Simulation summary

* Na₃MnPu₂Se₆ [C2/m, No. 12]: HSE06 computed band gap 0.5 eV
* CuAuSn [I4/mmm, No. 139]: r2SCAN zz component of the Au electric-field-gradient tensor in its principal axis system -7.33 ×10²¹ V/m², gold electric field gradient (EFG) asymmetry parameter 0.00
* NaSr₂IrO₆ [P2₁/c, No. 14]: r2SCAN computed E_g^SOC 0.16 eV
* a-Co₈₈P₅Y₇: r2SCAN (remark: a learned potential made the glass; the density missed its lab check) mean coordination by solid-angle shells 12.365, mean bond length by solid-angle shells 2.574 Å
* alpha-europium(II) metaborate: r2SCAN+U Curie point 4.0 K, magnetic transition temperature (MFA) 7.0 K, Curie-Weiss temperature θ_CW 7.0 K, energy width of the spin-wave spectrum 1.0 meV, magnon stiffness constant D 0.93 meV Å², A_exch 0.03 pJ/m
* FePd₂ [P3̄m1, No. 164]: r2SCAN + spin-orbit coupling orbital magnetic moment of iron with spins along c 0.069 μ_B, orbital moment of Fe for a-axis magnetisation 0.046 μ_B, orbital moment of Pd for a-axis magnetisation 0.033 μ_B
* Ba₂YAuO₆ [Fm3̄m, No. 225], holes in the valence band: HSE06 + spin-orbit coupling maximum PF/τ at 300 K 16 ×10¹⁰ W/(m K² s), maximum PF/τ at 600 K 30 ×10¹⁰ W/(m K² s), maximum PF/τ at 900 K 37 ×10¹⁰ W/(m K² s)
* V₈Cr₂Mn [C2/m, No. 12]: r2SCAN + spin-orbit coupling magnetocrystalline anisotropy K 0.0026 MJ/m³, magnetocrystalline energy 0.0003 meV per magnetic atom
* K₂LiMnCl₆ [P3̄m1, No. 164]: HSE06 computed band gap 0.8 eV
* Hf4AuAl3 [Pmm2], 197Au Mössbauer spectrum: r2SCAN quadrupolar splitting for Au 4.07 mm/s, zz component of the Au electric-field-gradient tensor in its principal axis system 38.4 ×10²¹ V/m², gold electric field gradient (EFG) asymmetry parameter 0.00
* Ir2ZnB [Cmcm]: r2SCAN zz component of the Ir electric-field-gradient tensor in its principal axis system -11.5 ×10²¹ V/m², iridium electric field gradient (EFG) asymmetry parameter 0.79, Ir quadrupolar coupling magnitude 227 MHz, highest Ir NQR frequency 125 MHz
* NiIrSb₆ [C2/m, No. 12], 193Ir Mössbauer resonance: r2SCAN+rVV10 quadrupolar splitting for Ir -0.62 mm/s, zz component of the Ir electric-field-gradient tensor in its principal axis system -3.89 ×10²¹ V/m², iridium electric field gradient (EFG) asymmetry parameter 0.47
* orthorhombic yttrium trifluoride, Y-site Hf: r2SCAN with HSE06 band edges triple acceptor level (2−/3−) above E_v 9.88 eV
* Ir(111) on LiTaO3(11−20) (lithium niobate structure): r2SCAN+rVV10 with HSE06 band edges electron Schottky barrier 2.06 eV
* AgInSeS [I212121]: GW (G0W0 from r2SCAN) computed band gap 1.4 eV
* YPtCuGe₂ [I4̄m2, No. 119]: r2SCAN germanium electric field gradient (EFG) asymmetry parameter 0.30
* melt-quenched amorphous Fe₅₉P₂₁Si₂₀: r2SCAN (remark: a learned potential made the glass) Young's modulus 151.499 GPa
* Hg₂Ni₂OF₆ [Fd3̄m, No. 227]: r2SCAN+U zz component of the Hg electric-field-gradient tensor in its principal axis system -28.7 ×10²¹ V/m², mercury electric field gradient (EFG) asymmetry parameter 0.00, Hg quadrupolar coupling magnitude 269 MHz, highest Hg NQR frequency 134 MHz, zz component of the Ni electric-field-gradient tensor in its principal axis system 0.161 ×10²¹ V/m², nickel electric field gradient (EFG) asymmetry parameter 0.31
* RbAgIrF₆ [C2, No. 5]: r2SCAN zz component of the Ir electric-field-gradient tensor in its principal axis system -43.0 ×10²¹ V/m², iridium electric field gradient (EFG) asymmetry parameter 0.08, Ir quadrupolar coupling magnitude 848 MHz, highest Ir NQR frequency 424 MHz
* LaRuSbO₆ [P312, No. 149]: r2SCAN in-plane (ab) electron effective mass 2.8 m_e
* Tl₃Cd₂NpSe₆ [C2/m, No. 12]: r2SCAN+rVV10 DOS-weighted average of E − E_VBM over occupied Np 5f states -1.28 eV, DOS-weighted average of E − E_VBM over occupied Se 4p states -2.34 eV
* FeNi₃ [P6̄m2, No. 187]: r2SCAN + spin-orbit coupling magnetocrystalline anisotropy K -1.20 MJ/m³, magnetocrystalline energy -0.082 meV per magnetic atom [experiment: FeNi3 (Pm-3m): magnetic anisotropy constant = -0.0025 MJ/m³ (K1, atomically ordered)]
* cobalt phosphoselenide (CoPSe) [Pbca, No. 61], Se-site F: HSE06 (remark: further charges may be stable) donor level (+/0) above E_v 0.38 eV, donor level (+/0) below E_c 1.09 eV
* TlV₄O₁₀ [P1̄, No. 2]: r2SCAN+U E_VBM − E_VBM(opposite spin) 1.41 eV, spin splitting between the conduction band edges 0.12 eV